Y2Pt9Ag (P4/mmm), neutral Pt-on-Y antisite, 24-atom cell by GGA-PBEsol => near-Fermi-level density of states (DOS, window half-width ≈ 0.4 eV) 0.918 states/eV per atom
Mn5Si3 (P63/mcm), Fe substituting for Mn (15-fold site), 1 in 20 by r²SCAN => near-Fermi-level density of states (DOS, window half-width ≈ 0.4 eV) 0.925 states/eV per atom
FeCo4Pd3 (Pm) by GGA-PBEsol => near-Fermi-level density of states (DOS, window half-width ≈ 0.4 eV) 1.042 states/eV per atom, electron spin polarization in an energy window around E$_F$ -67.35 %, largest local magnetic moment (spin contribution) 2.832 μB
ZrNbV$_2$Ge$_2$ (P4mm, No. 99), Hf$_\text{Nb}$, sublattice concentration 1/4 by GGA-PBEsol => near-Fermi-level density of states (DOS, window half-width ≈ 0.4 eV) 0.507 states/eV per atom